Calculated properties

formula	space group	system	theory	remark	result
K2BaTe2	P-3m1	-	r2SCAN+rVV10	-	calculated lowest direct bandgap 2.77 eV
orthorhombic LuNbO3	Ima2, #46	-	r2SCAN meta-GGA	-	net magnetic moment μ 0.00 μB/atom
rhombohedral Mn2Co3	R-3m, #166	-	r2SCAN meta-GGA	-	net magnetic moment μ 2.50 μB/atom
hexagonal WRe3C4	P-6m2, #187	-	r2SCAN meta-GGA	-	K_0 428 GPa
cubic Ta15MnC16	Im-3m, #229	double counting: fixed, bands: pbesol, kelvin: 600	PBEsol+DMFT at 600 K with a fixed double counting, paramagnetic	-	charge gap of the paramagnetic DMFT solution 0.0 eV; long-time local moment from DMFT 3.09 μB; instantaneous local moment from dynamical mean-field theory 3.41 μB
cubic LiMoO2	Fd-3m, #227	-	derived from the RPA on the spins' coupling (on r2SCAN+U's orbitals)	-	RPA energy of the ferromagnetic state relative to the most stable antiparallel order 430 meV per magnetic atom
rhombohedral KTiS2	R-3m, #166	(11-23) face	r2SCAN meta-GGA	-	surface energy σ 0.32 J/m2
tetragonal ZnSeI4	I-4, #82	-	r2SCAN meta-GGA	-	E_form -0.27 eV/atom
triclinic PtAlNbO6	P-1, #2	-	r2SCAN meta-GGA	-	volume 10.3 Å³/atom
rhombohedral Th3Ni3Bi4	R3m, #160	-	r2SCAN meta-GGA	-	E_form -0.47 eV/atom
orthorhombic Ti4B2N	Pmn21, #31	-	r2SCAN meta-GGA	-	mass density 4.76 g cm⁻³; energy above the convex hull of competing phases 15 meV/atom; E_coh 6.25 eV/atom; density of states at the Fermi energy 0.50 per eV per atom
monoclinic NaTlMgTiNbTe5	Pm, #6	-	r2SCAN meta-GGA	-	K_0 41 GPa
tetragonal Ho2Cr2O7	I41/a, #88	double counting: following, kelvin: 600	PBEsol+DMFT at 600 K, paramagnetic	4f levels left out; 4f moments left out	DMFT band gap in the paramagnetic phase 0.0 eV; maximum persistent local magnetic moment along one axis in the paramagnetic state (DMFT) 2.00 μB; largest DMFT instantaneous on-site magnetic moment (z component) 2.35 μB
trigonal Re2TcO6	P-31m, #162	(10-11) face	r2SCAN meta-GGA	-	surface energy σ 1.65 J/m2
tetragonal Co3Cu4	I4/mmm, #139	-	r2SCAN meta-GGA	the magnetic order is undecided	maximum local magnetic moment 1.93 μB; magnetisation μ_0M 0.00 T; absolute value of the spin polarization at E_F 0.00 %; E(lowest non-FM order) − E(FM) -1.4 meV per magnetic atom
trigonal Hf4VC3P2	P-3m1, #164	-	r2SCAN meta-GGA	-	elastic shear modulus 150 GPa; modulus of elasticity 357 GPa
SrNb	P-3m1	-	r2SCAN meta-GGA	-	mass density 3.80 g cm⁻³; energy above the convex hull of competing phases 38 meV/atom; E_coh 4.08 eV/atom; density of states at the Fermi energy 0.97 per eV per atom
monoclinic Zr3S	Cm, #8	(001) face	r2SCAN meta-GGA	-	surface energy σ 1.37 J/m2
hexagonal NaRaP	P-62m, #189	-	the relaxation of a second structure type (r2SCAN)	-	calculated E_g^KS(half-Heusler) − E_g^KS(initial phase) -0.06 eV; volume change on transformation to the half-Heusler structure 15.9 %
triclinic Cu2VO3	P-1, #2	-	r2SCAN+U	-	mass density 5.56 g cm⁻³; energy above the convex hull of competing phases 38 meV/atom
orthorhombic ThMnSiTe	Pmmn, #59	-	r2SCAN+rVV10	-	E_form -0.66 eV/atom
tetragonal Rb2KZrSeClF4	P4mm, #99	-	r2SCAN meta-GGA	-	K_0 21 GPa
tetragonal NaAl5P4Te2	I-4m2, #119	-	HSE06 hybrid DFT	-	calculated lowest direct bandgap 1.52 eV
monoclinic CaBe5P4	P2/m, #10	(11-2) face	r2SCAN meta-GGA	-	surface energy σ 0.51 J/m2